DFT results

an interstitial H atom near the interface of Al2O3 with In0.5Ga0.5As(110) (0.2 Å into the amorphous Al2O3 from interface 2, the lower (110) face of In0.5Ga0.5As against Al2O3, bonded to 1 As at charge +1, bonded to 1 Al + 1 Ga at charge -1) was studied in HSE06 (remark: one site in one model; shallow levels aren't counted), where its lowest-energy charge state over the entire In0.5Ga0.5As bandgap equals 1 e.